Computed values

When monoclinic Al12B4FeMg3O36Si4 [Pm] is calculated with r2SCAN+U, the electron effective mass along a direction 2° from [001] is 1.5 mₑ, the conduction-band effective mass along b is 1.7 mₑ and the electron effective mass m* along a direction tilted 2° from the reciprocal axis a* is 1.7 mₑ.
When orthorhombic La2RhY [Pnma] is calculated with r2SCAN, the per-atom electron population of the occupied Rh(4d) states is 8.3 and the mean energy of the filled rhodium 4d states measured from the Fermi level is -2.66 eV.
We ran r2SCAN+U on tetragonal Br5Cs2SU [I4mm] and found that its average Cs Bader charge is 0.87 e, its average U Bader charge is 2.22 e, its average S Bader charge is -0.86 e and its average Br Bader charge is -0.62 e.
When monoclinic NdS6Y3 [P21/m] is calculated with r2SCAN, the mean atomic volume is 23.8 Å^3/atom.
We ran r2SCAN on IrGa2 [Pnma] and found that its shortest Ir–Ga distance is 2.54 angstrom.
When NbI4 [Cmc21] is calculated with r2SCAN+rVV10 shifted to the HSE06 gap, the refractive index along the a axis at 589 nm is 3.54, the refractive index along the b axis at 589 nm is 3.54 and the refractive index for 589 nm light polarised parallel to the c-axis is 4.45.
We ran r2SCAN on cubic MnRh7 [Fm-3m] and found that its net magnetization is 0.00 μB/atom.
We ran r2SCAN on orthorhombic Ho2InNi2 [Cmmm] and found that its stiffness matrix element C44 is 45.9 GPa, its stiffness matrix element C55 is 53.0 GPa and its stiffness matrix element C66 is 60.6 GPa.
When C8H2CdCl2O4 [P21/c] is calculated with r2SCAN+rVV10, the hole eff. mass (c direction) is 3.5 mₑ and the mh* along b is 7.9 mₑ.
We ran r2SCAN+rVV10 on triclinic Cs2LiNp3S8 [P1] and found that its net magnetization is 0.57 μB/atom.
We ran r2SCAN+U on LuNiO3 [Imma] and found that its shortest Ni–O distance is 1.91 angstrom and its shortest Lu–O distance is 2.17 angstrom.
When SrNH [Pnma] is calculated with r2SCAN, the size of the N NMR quadrupolar coupling CQ is 3.15 MHz, the highest ν_NQR(N) is 2.36 MHz, the principal EFG component Vzz at the H site is 3.78 ×10²¹ V/m², the H-site field-gradient asymmetry parameter is 0.03, the size of the H NMR quadrupolar coupling CQ is 0.261 MHz and the highest ν_NQR(H) is 0.198 MHz.
We ran r2SCAN on rhombohedral As5Fe12 [R32] and found that its per-atom electron population of the occupied Fe(3d) states is 6.7, its mean energy of the filled iron 3d states measured from the Fermi level is -2.90 eV, its per-atom electron population of the occupied As(4s) states is 1.7, its mean energy of the filled arsenic 4s states measured from the Fermi level is -12.55 eV, its per-atom electron population of the occupied As(4p) states is 4.0 and its mean energy of the filled arsenic 4p states measured from the Fermi level is -5.06 eV.
When Sc8As3Te4Se [R-3m] is calculated with r2SCAN, the scandium 3d density of states at the Fermi energy per eV per scandium atom is 0.79, the arsenic 4s density of states at the Fermi energy per eV per arsenic atom is 0.005, the arsenic 4p density of states at the Fermi energy per eV per arsenic atom is 0.043, the tellurium 5s density of states at the Fermi energy per eV per tellurium atom is 0.004, the tellurium 5p density of states at the Fermi energy per eV per tellurium atom is 0.072 and the selenium 4p density of states at the Fermi energy per eV per selenium atom is 0.040.
When tetragonal FePt9Zn2 [P4/mmm] is calculated with r2SCAN, the average Fe Bader charge is 1.06 e, the average Pt Bader charge is -0.30 e and the average Zn Bader charge is 0.80 e.
When tetragonal CaGaNi [P4/nmm] is calculated with r2SCAN, the real part ε1 of the complex permittivity for 633 nm light is -4.6 and the ε2 at 633 nm is 11.
When triclinic C2H7N4SBr [P-1] is calculated with r2SCAN+rVV10, the per-atom electron population of the occupied S(3p) states is 4.4, the occupied S 3p band centre relative to the VBM is -1.35 eV, the per-atom electron population of the occupied Br(4p) states is 5.7 and the occupied Br 4p band centre relative to the VBM is -0.76 eV.
When rhombohedral BaMn2O8V2 [R-3] is calculated with r2SCAN+U, the ΔE to next VB (same spin) is 0.24 eV.
When triclinic F6Hg2Tc [P-1] is calculated with r2SCAN shifted to the HSE06 gap, the n(589 nm) at 33° from the a axis is 1.78, the refractive index at 589 nm in a direction 36° from the b axis is 1.82 and the n (λ = 589 nm, E at 30° to c) is 2.14.
When hexagonal Al3Hf3MnSi2 [P-62m] is calculated with r2SCAN, the density of states at the Fermi level with spin-orbit coupling is 0.48 per eV per atom and the cohesive energy Ec including the spin-orbit interaction is 5.13 eV/atom.
We ran r2SCAN on rhombohedral PbS2Ti [R-3m] and found that its enthalpy of formation is -1.19 eV/atom.
When hexagonal Cd2GaPt [P63/mmc] is calculated with r2SCAN, the real part ε1 of the complex permittivity for 633 nm light is 4.5 and the ε2 at 633 nm is 24.
We ran r2SCAN on orthorhombic NiSn8Y4 [Pmm2] and found that its average Y Bader charge is 1.58 e, its average Ni Bader charge is -0.69 e and its average Sn Bader charge is -0.70 e.
We ran r2SCAN on Ta3NbMo8 [Immm] and found that its wavelength of the reflectance dip is 530 nm and its reflectivity at the dip is 54 %.